{"formula": "cleavage of the W–O bond by aqueous H2PO4⁻ in the WO2(OH)-OWO2OH cluster model of WO3", "case": "3 additional explicit H₂O, etchant at 1 mol L⁻¹, path starting with binding of the new group at the metal center", "xc": "PBE0-D3(BJ)/SMD//B3LYP-D4", "remark": "this method missed its lab check; includes the metal's uptake of water; the metal may hold too few waters; forms with a further bridge, which can be much lower, were left out", "Gibbs energy of the product complex relative to the separated reactants (25 °C) [kJ/mol]": -51.5}
{"formula": "c-CeO2(111) (fluorite, Fm-3m, free-standing slab, 6 cation layers)", "case": "1×2 lateral cell (102 Å²), no adsorbates, 2 substitutional La at Ce sites and 1 V_O, dopants in the subsurface cation layer", "xc": "r²SCAN+rVV10", "remark": "not checked against measurements; the k-mesh can miss a band edge", "ionisation energy (face near the dopants) [eV]": 6.19, "ionisation energy (far face) [eV]": 6.62, "electron affinity (face near the dopants) [eV]": 4.23, "electron affinity (far face) [eV]": 4.67, "computed band gap (counting any surface states) [eV]": 1.96}
{"formula": "chlorinated monoclinic HfO2(-111), with 2.3 terminal Cl and 6.9 bridging Cl per nm²", "case": "one impact of a neutral 50 eV Ar atom, incident along the normal, on a line that passes 0.48 Å from Cl 1.1 Å above the top and 1.72 Å from Hf 0.6 Å below the top, slab at 0 K", "xc": "r²SCAN molecular dynamics", "remark": "one trajectory, not a mean", "greatest recoil energy of any of the slab's Cl atoms [eV]": 32.55}
{"formula": "beta-Ga2O3", "sg": "C2/m", "case": "S on O's site next to a vacancy of Ga, charge 0, spin 1/2, on the Ga site with 4 O at a mean 1.84 Å and the O site with 3 Ga at a mean 1.87 Å, about C1 symmetry, nucleus: O with 3 Ga at 1.83 to 1.99 Å, 3.14 Å from the atom with the most spin", "xc": "HSE", "remark": "a lower, rearranged state exists", "isotropic ¹⁷O hyperfine coupling a [MHz]": -4.82, "axial ¹⁷O hyperfine coupling b (A∥ = a + 2b) [MHz]": -3.80, "quadrupole coupling eQVzz/h of ¹⁷O [MHz]": 5.22, "field-gradient asymmetry η": 0.44, "net spin on the atom (in its Voronoi cell) [electrons]": 0.022, "net s spin on the atom (in its PAW sphere) [electrons]": 0.001}